Si self-diffusion along the Σ3 (111)[1-10] symmetric tilt grain boundary in diamond-cubic Si, charge 0 / PBEsol (remark: not checked against measurements; a filled level lies in the conduction band, so the defect's own charge may not be the cell's; not relaxed in its magnetic state) / activation energy in the easiest direction minus the bulk's: -0.55 eV
O diffusion along the Σ3 (110) twist grain boundary in bcc Mo / RPBE (remark: the same calculation in r2SCAN missed its lab check; the path in the bulk is nearly flat, and its top is unsure) / activation energy in the easiest direction minus the bulk's: 0.70 eV / activation energy in the easiest direction minus the bulk's, plus the segregation energy: -0.57 eV
F diffusion along the coincidence interface of Rh(111) with bcc Ta(110), matched at 6:5 surface cells, rotated by 19.5°, Ta strained by -0.4% and -2.4% / PBEsol (remark: the same calculation in r2SCAN missed its lab check; an idealized interface; metastable, as the host can rebuild around the defect; may depend on the cell's width; the defect probably lies lower away from the interface) / activation energy in the easiest direction minus the bulk's: -1.95 eV / activation energy in the easiest direction minus the bulk's, plus the segregation energy: -3.48 eV
in-plane Ti diffusion in the Σ5 (210)/[001] symmetric tilt GB of BCC W / RPBE (remark: the same calculation in r2SCAN missed its lab check; may depend on the cell's width) / activation energy in the easiest direction minus the bulk's: -2.02 eV / activation energy in the easiest direction minus the bulk's, plus the segregation energy: -2.08 eV
Ru diffusion along the coincidence interface of Rh(111) with Si-terminated 3C-SiC(111), matched at 4:3 surface cells, rotated by 30°, SiC strained by 0.7% and 0.7% / r2SCAN (remark: this method missed its lab check; an idealized interface; not relaxed in its magnetic state) / activation energy in the easiest direction minus the bulk's: -0.43 eV / activation energy in the easiest direction minus the bulk's, plus the segregation energy: -0.43 eV